Calculations on Zr3Au5 in P4/mmm, #123 with r2SCAN (remark: doubtful) yield a unit-cell edge length c of 12.08 angstrom.